Simulation summary

[SevenNet-l3i5 (machine-learned potential)] trigonal Ge2Si (space group P3m1, no. 156), Ga on the Si site (site 1 of 2), in-plane biaxial strain of +4.5%, (0001) orientation (pseudocubic {111}), 1-in-8 substitution: ΔE_sub = -0.06 eV